First-principles data

TiSnO₄ (P2/c, No. 13) was studied in r2SCAN, where its isotope-pure κph at T = 300 K, averaged over directions (BTE, r2SCAN) equals 11.84 W m-1 K-1 and its four-phonon (4ph) share of scattering among the phonons responsible for heat transport at 300 K from the Peierls–Boltzmann equation in r2SCAN equals 4 %. LuBi₂O₄I (P4/mmm, No. 123) was studied in r2SCAN, where its isotope-pure κph at T = 300 K, averaged over directions (BTE, r2SCAN) equals 4.80 W m-1 K-1 and its four-phonon (4ph) share of scattering among the phonons responsible for heat transport at 300 K from the Peierls–Boltzmann equation in r2SCAN equals 11 %. Within r2SCAN, LiCu2VS4 (P-42m) (temperature: 300) is found to have an isotope-pure κph at T = 300 K, averaged over directions (BTE, r2SCAN) of 5.80 W m-1 K-1, a four-phonon (4ph) share of scattering among the phonons responsible for heat transport at 300 K from the Peierls–Boltzmann equation in r2SCAN of 14 % and a MFP below which phonons contribute 50% of κ_lat at 300 K (r²SCAN, BTE) of 39.7 nm. Within r2SCAN, CeInNSe2 (P4/nmm) is found to have an isotope-pure κph at T = 300 K, averaged over directions (BTE, r2SCAN) of 2.23 W m-1 K-1 and a four-phonon (4ph) share of scattering among the phonons responsible for heat transport at 300 K from the Peierls–Boltzmann equation in r2SCAN of 15 %. ZnSc₂S₄ (Fd3̄m, No. 227) was studied in r2SCAN, where its isotope-pure κph at T = 300 K, averaged over directions (BTE, r2SCAN) equals 9.11 W m-1 K-1, its four-phonon (4ph) share of scattering among the phonons responsible for heat transport at 300 K from the Peierls–Boltzmann equation in r2SCAN equals 6 % and its κL/κL,bulk for a grain size of 50 nm (r2SCAN, 300 K) equals 37 %. Within r2SCAN, gudmundite (FeSbS) is found to have an isotope-pure κph at T = 300 K, averaged over directions (BTE, r2SCAN) of 16.79 W m-1 K-1 and a four-phonon (4ph) share of scattering among the phonons responsible for heat transport at 300 K from the Peierls–Boltzmann equation in r2SCAN of 2 %. La₈O₈Te₃Se (P4/mmm, No. 123) was studied in r2SCAN, where its isotope-pure κph at T = 300 K, averaged over directions (BTE, r2SCAN) equals 5.98 W m-1 K-1 and its four-phonon (4ph) share of scattering among the phonons responsible for heat transport at 300 K from the Peierls–Boltzmann equation in r2SCAN equals 11 %. Within r2SCAN, BaGe₇P₁₂ (R3̄, No. 148) is found to have an isotope-pure κph at T = 300 K, averaged over directions (BTE, r2SCAN) of 3.83 W m-1 K-1 and a four-phonon (4ph) share of scattering among the phonons responsible for heat transport at 300 K from the Peierls–Boltzmann equation in r2SCAN of 8 %. Within r2SCAN+rVV10, Cs₂Zn₁₀P₃Br₁₃ (Cm, No. 8) (temperature: 300) is found to have an isotope-pure κph at T = 300 K, averaged over directions (BTE, r2SCAN) of 0.30 W m-1 K-1 and a four-phonon (4ph) share of scattering among the phonons responsible for heat transport at 300 K from the Peierls–Boltzmann equation in r2SCAN of 23 %. Within r2SCAN, AcCoN₃ (C2/m, No. 12) is found to have an isotope-pure κph at T = 300 K, averaged over directions (BTE, r2SCAN) of 2.61 W m-1 K-1, a four-phonon (4ph) share of scattering among the phonons responsible for heat transport at 300 K from the Peierls–Boltzmann equation in r2SCAN of 19 % and a κL/κL,bulk for a grain size of 50 nm (r2SCAN, 300 K) of 63 %.